Calculated properties

## D03 Ta₃W, (111) surface plane, top layer half a layer of Ta, then Ta and W
r²SCAN results
mean in-plane tensile surface stress: 2.8 N/m

## intermetallic Ni₃Sn (#59), (100) surface plane, top layer Ni₃Sn, then Ni₃Sn
r²SCAN results
mean in-plane tensile surface stress: 3.7 N/m

## neodymium ruthenium germanide (NdRu₂Ge₂) (#139), (001) surface plane, top layer half a layer of Nd, then Ge
r²SCAN results
mean in-plane tensile surface stress: 0.4 N/m

## hafnium aluminum carbide (Hf₃Al₄C₆) (#166), (101̄1) surface plane, top layer C, then Hf and Al
r²SCAN results
mean in-plane tensile surface stress: 0.1 N/m

## intermetallic Ca₂Pt₂Cd (#71), (011) surface plane, top layer half a layer of Cd, then Pt
r²SCAN results
mean in-plane tensile surface stress: 0.9 N/m

## ordered Mg₀.₈Cd₀.₂S (#156), (112̄0) surface plane, top layer Mg₄CdS₅, then Mg₄CdS₅
r²SCAN results
mean in-plane tensile surface stress: 0.1 N/m

## plutonium molybdenum boride (PuMoB₄) (#55), (010) surface plane, top layer 2 B, then Pu
r²SCAN results
mean in-plane tensile surface stress: 0.0 N/m

## TbAl2 (Fd-3m), (100) surface, ending in half a plane of Al over Tb
r²SCAN results
mean in-plane tensile surface stress: 1.7 N/m

## ordered Ga₀.₅Al₀.₅Sb₀.₅As₀.₅ (#160), (112̄0) surface plane, top layer GaAlSbAs, then GaAlSbAs
r2SCAN+rVV10 results
mean in-plane tensile surface stress: 0.8 N/m

## MgFeIr4Ga2 (P4/mmm), (101) surface, ending in half a plane of MgFe over 2 Ir
r²SCAN results
mean in-plane tensile surface stress: 1.8 N/m

## Co2O(PO4) (I41/amd), (101) surface, ending in half a plane of Co over O
r²SCAN results
mean in-plane tensile surface stress: -1.9 N/m

## C₁₂H₈Ag₂FeN₈ (#15), (010) surface plane, top layer half a layer of H, then 2 C, 2 N, half a layer of H and 2 C
r2SCAN+rVV10 results
mean in-plane tensile surface stress: 0.0 N/m

## intermetallic TiRhIrZn (#216), (100) surface plane, top layer half a layer of RhIr, then TiZn
r²SCAN results
mean in-plane tensile surface stress: 2.5 N/m

## F₃OSb (#2), (001) surface plane, top layer F, then F
r2SCAN+rVV10 results
mean in-plane tensile surface stress: 0.4 N/m

## scandium selenide (Sc₂Se₃) (#12), (101̄) surface plane, top layer Sc₂Se₃, then Sc₂Se₃
r²SCAN results
mean in-plane tensile surface stress: 0.9 N/m

## intermetallic NiCu₃ (#166), (101̄1) surface plane, top layer half a layer of Cu, then Cu and Ni
r²SCAN results
mean in-plane tensile surface stress: 1.5 N/m

## MnGeO3 (C2/c), (010) surface, ending in 2 O over Mn
r2SCAN+U results
mean in-plane tensile surface stress: 1.4 N/m

## lanthanum platinum oxide (LaPtO₃) (#57), (100) surface plane, top layer LaO₂, then O
r²SCAN results
mean in-plane tensile surface stress: -0.2 N/m

## yttrium gold antimonide (Y₃Au₃Sb₄) (#220), (100) surface plane, top layer half a layer of Y₂Au₂, then 2 Sb
r²SCAN results
mean in-plane tensile surface stress: 1.0 N/m

## rock-salt SbSc (#225), (110) surface plane, top layer SbSc, then SbSc
r2SCAN+rVV10 results
mean in-plane tensile surface stress: 1.3 N/m

## CO₂ (#136), (001) surface plane, top layer CO₂, then CO₂
r2SCAN+rVV10 results
mean in-plane tensile surface stress: 0.0 N/m

## Ce2Pt2In (P4/mbm), (201) surface, ending in half a plane of In over Ce
r²SCAN results
mean in-plane tensile surface stress: 0.8 N/m

## rock-salt NbC (Fm-3m), (110) surface, ending in half a plane of NbC over NbC
r²SCAN results
mean in-plane tensile surface stress: 2.0 N/m

## mercury zinc oxide (Hg₂ZnO₃) (#36), (100) surface plane, top layer Hg, then O
r²SCAN results
mean in-plane tensile surface stress: -1.2 N/m